Simulation summary

compound	symmetry	system	functional	result
rhombohedral LaAlO3	R-3c	interstitial H next to interstitial H, charge +2, Ci symmetry	RPBE at r2SCAN's lattice	bond length H-O (the 2nd shortest at the defect) 0.987 Å; distance H···O (to the nearest acceptor that the other of the defect's two H faces) 1.827 Å; bond length H-O (the shortest at the defect) 0.987 Å; distance H···O (to the nearest acceptor that one of the defect's two H faces) 1.825 Å
ZrSiO4	I41/amd	vacancy of Si next to interstitial H, charge -3, C1 but nearly Cs symmetry	r²SCAN	bond length H-O (at the defect) 0.980 Å; distance H···O (to the nearest acceptor that the defect's H faces) 2.033 Å; net spin moment 0 μB
cubic Y2O3	Ia-3	Ge on Y's site next to interstitial H, charge +2, C1 symmetry	RPBE at r2SCAN's lattice	bond length H-O (at the defect) 0.995 Å; distance H···O (to the nearest acceptor that the defect's H faces) 1.768 Å